Simulation summary

| Compound | Space group | System | Theory | Remark | Result |
|---|---|---|---|---|---|
| InGa4Sb5 | R3m, no. 160 | (0001) plane strained biaxially by +2.4% | DFT-r2SCAN | without LO-TO splitting | highest optical phonon frequency at Γ 218 cm^-1 |
| V4WRu | Cmmm, no. 65 | (001) plane strained biaxially by -1% | PET-MAD-S 1.6 (machine-learned potential) | - | E_strained − E_unstrained 2.403 meV/atom; average in-plane stress (tensile positive) -2.776 GPa |
| H4PbNCl3 | R3 | - | MS0 | - | harmonic mean of the directional hole effective masses 0.439 m_0 |
| NaAgBr2 | R-3m | - | DFT-PBEsol | - | ΔEf -1.0 eV per atom |
| Na2SbO3F | I4mm, no. 107 | - | PBEsol+D3 | - | ΔEf -1.9 eV per atom |
| RuCuGa2 | P4/mmm, no. 123 | using the RuIrGa2 cell parameters | GAM | - | density of electronic states g(E) within roughly 0.2 eV on either side of the Fermi level 0.456 states/eV per atom; average vF 5.629 10⁵ m/s |
| Na2TiCrSe4 | P2/m, no. 10 | - | WC | - | magnetic moment per atom 0.5 μB/atom |
| P2Te2O7 | C2/m, no. 12 | - | r2SCAN+rVV10 | - | volume per atom 15 Å3/atom |